Simulation summary

compound, symmetry, case, method, remark, result
marcasite-type iron diselenide, "Pnnm, orthorhombic", "neutral interstitial copper atom, 24-atom cell", optB86b-vdW, doubtful, net spin moment of the cell 0.474 μB; largest spin moment on one atom 0.066 μB
Si4H, -, "2D sheet, with Br for the outermost H", HSE06@PBE, -, theoretical smallest direct gap 2.243 eV
ZrGeO4, Cmmm, "(010) surface, 16.9 Å film", SevenNet-0+D3(BJ) (machine-learned potential), -, surface energy 1.3 J/m2
rock-salt PbTe, Fm-3m, "neutral Pb vacancy, 32-atom cell", PBEsol, -, mean outward shift of the defect site's first shell of neighbours 0.006 Å; largest shift of a host atom 0.031 Å
MnCoSi(100), "Pnma, orthorhombic", 8.4 Å film, LDA, -, net moment 1.2 μB/atom
ordered Hf0.5Ti0.5N(110), "P4/mmm, tetragonal", 4.4 Å film, LDA, -, density of states within about 0.2 eV of the Fermi level 0.549 states/eV per atom
ordered Hf0.25Zr0.75O2, "Amm2, orthorhombic", "neutral zirconium vacancy defect (site 2 of 2), 24-atom cell", PBEsol, -, largest spin moment on one atom 0.622 μB
Cd3HgTe4, R3m, "As substituting for Te (site 2 of 4), 25% As", PBE, -, lattice constant a 4.572 Å; lattice constant c 45.57 Å; mean distance from the doped site to its 4 nearest neighbours 2.697 Å; change in volume per atom -5.585 %
Mg5ZnO6(100), "C2/m, monoclinic", 19.0 Å film, PBE, -, theoretical band gap 3.2 eV
IrPt2, Immm, -, PBE, -, volume 15 Å³/atom
cupric oxide (CuO), "P4_2/mmc, tetragonal", "(101) surface plane, 12.6 Å film", MACE-MPA-0 (machine-learned potential), -, surface energy 0.5 J/m2
R8 silicon(10-10), -, "3.4 Å film, hydrogen-capped", PET-OMat-S (machine-learned potential), -, surface energy relative to the bulk and H2 molecules -0.051 J/m²